CrFe5Al4 (P4/mmm); PET-OMat-S (machine-learned potential); ΔEf: -0.3 eV atom⁻¹
Al3BAs2P2 (Cm); GGA-PBEsol; ΔEf: -0.3 eV atom⁻¹
BH3S (Pmc21); optB88-vdW; calculated largest gap near EF: 4.739 eV; calculated HOMO-LUMO energy gap ΔEHL: 4.739 eV
(100) Bi2CuU surface (P4/nmm), d_slab = 4.5 Å; GGA-PBEsol (remark: not the ground state); magnetic moment per atom: 0.7 μ_B/atom
rock-salt SnSe (Fm-3m), As substituting for Sn, 1 in 16; GGA-PBEsol (remark: doubtful); substitutional energy: 1.4 eV
(100) InAu2Lu2 surface (P4/mbm), d_slab = 3.9 Å; r²SCAN+SOC; surface energy σ: 1.3 J m-2
(0001) Au surface (R-3m), d_slab = 14.3 Å; rev-vdW-DF2; WF: 5.6 eV [measured: Au (phase not stated): work function = 5.1 eV (typical value, very clean surface)]
FeKFCl2 (P4/mmm), bromine substitutional on fluorine (Br(F)), 1 out of 6; PBE0 (remark: doubtful); calculated largest gap near EF: 4.534 eV